MACE-MPA-0 (machine-learned potential) gives V_Ti[0] (next to 1 C and 5 N) in CN3Ti4 in No. 65 (32-atom cell, from the pure elements) a ΔE_f of 4.41 eV.

PET-OMat-S+D3(BJ) (machine-learned potential) gives a neutral Mg vacancy in MgZnSi2N4 in Pc (32-atom cell, from the pure elements) a ΔE_f of 6.58 eV.

SevenNet-l3i5 (machine-learned potential) gives Ge_Sn[0] (next to 4 Ge) in ordered Sn0.25Si0.25Ge0.5 in No. 156 (32-atom cell, from the pure elements) a ΔE_f of -0.06 eV.

LDA gives V_Te[0] (5-fold site) in Ge2ScTaTe2 in No. 99 (24-atom cell, from the pure elements) (remark: doubtful: it includes the strain energy of another functional's geometry) a ΔE_f of 2.46 eV.

PBE+D3(BJ) predicts that V_Ga[0] (site 1 of 8) in ordered GaSe0.875S0.125 in No. 1 (32-atom cell, from the pure elements) has a ΔE_f of 2.23 eV.

PET-OMat-S (machine-learned potential) predicts that V_Mn[0] (12-fold site) in eta-carbide CMn3W3 (28-atom cell, from the pure elements) has a ΔE_f of 1.83 eV.

r2SCAN+rVV10 gives V_Zr[0] (next to 6 Ti and 6 Zr) in ordered Zr0.4Ti0.6 in No. 8 (30-atom cell, Ti-rich) (remark: doubtful: it includes the strain energy of another functional's geometry) a ΔE_f of 2.14 eV.

PET-OMat-S (machine-learned potential) gives V_Ti[0] in anti-rutile NTi2 (24-atom cell, N-rich) a ΔE_f of 1.53 eV.

SevenNet-l3i5 (machine-learned potential) gives V_Zr[0] in ordered Hf0.5Zr0.5O2 in No. 65 (24-atom cell, from the pure elements) a ΔE_f of 15.99 eV.

PBE+D3 gives Sn_i[0] in ordered Sn0.5GeSi1.5N4 in No. 6 (42-atom cell, from the pure elements) (remark: doubtful: it includes the strain energy of another functional's geometry) a ΔE_f of 3.44 eV.

TPSS predicts that H_i[0] in NbSi2 in No. 153 (27-atom cell, Nb-rich) (remark: doubtful: it includes the strain energy of another functional's geometry) has a ΔE_f of 0.77 eV.

GGA-PBEsol predicts that V_Mg[0] (site 1 of 2) in MgS in No. 186 (32-atom cell, S-rich) has a ΔE_f of 3.16 eV.